Compound & System & Method & Remark & ΔG of adsorption at 200 °C and a pressure of 10 Pa, harmonic adsorbate model [eV] & ΔG of adsorption at 300 °C and a pressure of 10 Pa, harmonic adsorbate model [eV] & ΔG of adsorption at 400 °C and a pressure of 10 Pa, harmonic adsorbate model [eV] \\
\hline
AlH(CH3)2 adsorbed on Al-terminated Ni2Al3(10-11) & - & r2SCAN+rVV10//rev-vdW-DF2 & the same calculation in rev-vdW-DF2 missed its lab check on binding energies & -0.65 & -0.39 & -0.13 \\
Hdmap adsorbed on Al/Cu-terminated θ-CuAl2(101) & Hdmap: 1-dimethylamino-2-propanol & r2SCAN+rVV10//rev-vdW-DF2 & the same calculation in rev-vdW-DF2 missed its lab check on binding energies & -0.21 & 0.08 & 0.36 \\
Al(N(CH3)2)2(EtCp) adsorbed on Al-terminated NiAl(100) & - & rev-vdW-DF2 & this method missed its lab check on binding energies; an adsorbate's ring lies on the surface, and has nearly left its metal; some starts fell apart, so it may be short-lived & -2.46 & -2.07 & -1.68 \\
CF$_3$C(O)CCOH_ads on rhodium (100) & - & rev-vdW-DF2 & this method missed its lab check on binding energies & -2.98 & -2.65 & -2.33 \\
CH$_3$CH$_2$CH$_2$CH$_3$_ads on iridium (100) & - & rev-vdW-DF2 & this method missed its lab check on binding energies & 0.53 & 0.76 & 0.99 \\
CH$_2$CHCHCH$_2$ adsorbed on HfN(100) exposing both Hf and N atoms & - & rev-vdW-DF2 & this method missed its lab check on binding energies & -1.06 & -0.79 & -0.51 \\
CH2CO adsorbed on Ni/Si-terminated NiSi(010) (axes b < a < c) & - & rev-vdW-DF2 & this method missed its lab check on binding energies & -1.13 & -0.84 & -0.56 \\
H$_2$ adsorbed on RuAl(110) exposing both Al and Ru atoms & - & RPBE//rev-vdW-DF2 & the same calculation in rev-vdW-DF2 missed its lab check on binding energies & 0.37 & 0.57 & 0.76 \\